We ran r²SCAN on Ho3Rh3Ga8 (space group Immm) and found that its density of states at the Fermi level is 0.51 per eV per atom.
When ZrIrPtZn (space group I-4m2, tetragonal) is calculated with r²SCAN, the density of states at the Fermi level is 0.29 per eV per atom.
When Sr<sub>6</sub>SbSe<sub>4</sub> (space group Cmcm, orthorhombic) is calculated with r²SCAN+rVV10, the density of states at the Fermi level is 0.020 per eV per atom.
When ScMgPdIn (space group F-43m) is calculated with r²SCAN, the density of states at the Fermi level is 0.30 per eV per atom.
When Ni<sub>7</sub>InGe<sub>2</sub> (space group I4/mmm, tetragonal) is calculated with r²SCAN, the density of states at the Fermi level is 0.40 per eV per atom.
When HfTi4Fe5 (space group P4/mmm) is calculated with r²SCAN, the density of states at the Fermi level is 0.18 per eV per atom.
When La<sub>6</sub>NiIr<sub>3</sub> (space group P2<sub>1</sub>/m, monoclinic) is calculated with r²SCAN, the density of states at the Fermi level is 0.66 per eV per atom.
When Ti<sub>2</sub>V<sub>4</sub>Si<sub>3</sub>C<sub>3</sub> (space group C2/c, monoclinic) is calculated with r²SCAN, the density of states at the Fermi level is 0.53 per eV per atom.
We ran r²SCAN on FeNi4Zn (space group C2/m) and found that its density of states at the Fermi level is 0.89 per eV per atom.
When Ca3IrAl3Ge2 (space group P-62m) is calculated with r²SCAN, the density of states at the Fermi level is 0.70 per eV per atom.
We ran r²SCAN on Ca8Rh3Pt2 (space group Cmmm) and found that its density of states at the Fermi level is 0.60 per eV per atom.
When PtBi3 (space group Im-3) is calculated with r²SCAN+rVV10, the density of states at the Fermi level is 0.54 per eV per atom.